DFT results

hybrid DFT (HSE06) gives a neutral Al vacancy (site 4 of 4) in ScHf2Al9 [P4/mmm] (24-atom cell, from the pure elements) (remark: doubtful: it includes the strain energy of another functional's geometry) a formation energy of 1.34 eV.
DFT (r2SCAN) predicts that Al_Sn in YNiSn [#157] (substituted fraction x = 1/9) has a substitution energy of 0.30 eV.